Computed values

Na₃SrEu₂Sb₃ [Amm2]
functional: r2SCAN+rVV10
DOS at EF: 0.014 per eV per atom

BaCu4Si2 [I4/mcm]
functional: r²SCAN
DOS at EF: 0.38 per eV per atom

Zr4Ru3Ir [Pmmm]
functional: r²SCAN
DOS at EF: 0.46 per eV per atom

ScTiS₃ [C2/m]
functional: r²SCAN
DOS at EF: 0.27 per eV per atom

NdRuSi₃ [I4mm]
functional: r²SCAN
DOS at EF: 0.34 per eV per atom

BaRhP [Cmce]
functional: r²SCAN
DOS at EF: 0.79 per eV per atom

Mn₂NiGe₂ [Pmc2₁]
functional: r²SCAN
DOS at EF: 0.51 per eV per atom

BaCuAg [P6̄m2]
functional: r²SCAN
DOS at EF: 0.38 per eV per atom

Zr₂PdGa₃ [Cm]
functional: r²SCAN
DOS at EF: 0.43 per eV per atom

inverse Heusler Fe₂RuSi
functional: r²SCAN
DOS at EF: 0.47 per eV per atom

In₈Ga₂Sn [C2/m]
functional: r²SCAN
DOS at EF: 0.44 per eV per atom

FeIr₂Pt [I4̄m2]
functional: r²SCAN
DOS at EF: 0.62 per eV per atom